diamond cubic Si (space group Fd-3m), Au on Si's site next to interstitial O, charge 0, Cs symmetry by HSE06 at r2SCAN's lattice => average distance between the defect O and its 2 neighbouring Si atoms in a supercell of 64 lattice sites sampled at a single k-point 1.628 Å